First-principles data

Within r2SCAN+rVV10, Tl₂BaGeBr₆ (P2₁/c, monoclinic) is found to have a computed direct gap Eg,dir with spin-orbit coupling included of 3.18 eV.
Within r2SCAN+rVV10, C₂₀H₁₄I₂N₄O₂ (P1̄, triclinic) is found to have a computed direct gap Eg,dir with spin-orbit coupling included of 2.89 eV.
Within r2SCAN, Ba₃Bi₂F₁₂ (P1, triclinic) is found to have a computed direct gap Eg,dir with spin-orbit coupling included of 4.86 eV.
WO(P₂O₇) (P2₁/c, monoclinic) was studied in r2SCAN, where its computed direct gap Eg,dir with spin-orbit coupling included equals 2.91 eV.
Within r2SCAN+rVV10, Ga₂HfF₆ (P3̄m1, trigonal) is found to have a computed direct gap Eg,dir with spin-orbit coupling included of 3.07 eV.
Within r2SCAN+rVV10, C12H14Cu3I3N4S (P-1) is found to have a computed direct gap Eg,dir with spin-orbit coupling included of 0.94 eV.
Rb₂Na₂HgAs₂ (R3̄m, rhombohedral) was studied in r2SCAN+rVV10, where its computed direct gap Eg,dir with spin-orbit coupling included equals 0.81 eV.
LiCaBiCl₆ (P3̄1c, trigonal) was studied in r2SCAN+rVV10, where its computed direct gap Eg,dir with spin-orbit coupling included equals 3.40 eV.
Within r2SCAN+rVV10, Rb₂LaAcSe₄ (P2/m, monoclinic) is found to have a computed direct gap Eg,dir with spin-orbit coupling included of 2.54 eV.
TaCl2F2 (Immm) was studied in r2SCAN+rVV10, where its computed direct gap Eg,dir with spin-orbit coupling included equals 2.38 eV.
Sb3SeCl7 (Cm) was studied in r2SCAN+rVV10, where its computed direct gap Eg,dir with spin-orbit coupling included equals 2.62 eV.
C₁₃H₁₉ClINO (P1̄, triclinic) was studied in r2SCAN+rVV10, where its computed direct gap Eg,dir with spin-orbit coupling included equals 2.00 eV.
Rb₂NbTe₂S (P1̄, triclinic) was studied in r2SCAN+rVV10, where its computed direct gap Eg,dir with spin-orbit coupling included equals 1.27 eV.
Within r2SCAN+rVV10, AcSbOS₂ (P4/nmm, tetragonal) is found to have a computed direct gap Eg,dir with spin-orbit coupling included of 0.34 eV.
Within r2SCAN, Ra₃MgTaNbO₉ (P3m1, trigonal) is found to have a computed direct gap Eg,dir with spin-orbit coupling included of 3.49 eV.
Within r2SCAN+rVV10, CsCuTe (C2/m, monoclinic) is found to have a computed direct gap Eg,dir with spin-orbit coupling included of 1.13 eV.